rev-vdW-DF2 run on adsorbed SiH2I2 on Co/Si-terminated CoSi2(110) finished: shortest adsorbate-to-substrate I–Co bond distance = 2.70 Å, d_I–Si of the adsorbed species = 2.49 Å, d_Si–H of the adsorbed species = 1.49 Å
rev-vdW-DF2 run on EtI adsorbed on bare Co(0001), coverage 1.19 per nm², intact (remark: at best metastable, as a reacted form is lower in r2SCAN+rVV10) finished: shortest I(adsorbate)-Co(surface) bond length = 2.61 Å